| crystal | symmetry | theory | shear modulus G [GPa] | Young's modulus [GPa] |
|---|---|---|---|---|
| BaTaO3 | Pm-3m | r2SCAN+rVV10 | 103 | 264 |